r2SCAN+rVV10 run on (101) surface of α-cristobalite SiO2 with a single-silanol density of 4.9 nm⁻², C atom (in C7H11Ru; bonded to 2 H, C and Ru; one of 2 alike) of the adsorbed product of the step O-H* + Ru(EtCp)(dmpd) → O-Ru(dmpd)* + EtCpH (dmpd = 2,4-dimethylpentadienyl), adsorbate coverage of 0.61 per nm² (remark: the product may have lower forms) finished: C-H bond length (min) = 1.08 Å, maximum bond distance r_max(C–H) = 1.09 Å, interatomic distance between bonded C atoms = 1.43 Å, C-Ru bond distance = 2.10 Å, height h above the top non-H atom of the adsorbate-free slab = 2.3 Å